We ran HSE06 on CsRbThPbS4 (space group P2/m) (remark: doubtful: it includes the strain energy of another functional's geometry) and found that its mixing enthalpy with respect to P2/m Rb$_2$ThPbS$_4$ and P2/m Cs$_2$ThPbS$_4$ is -5.239 meV per atom.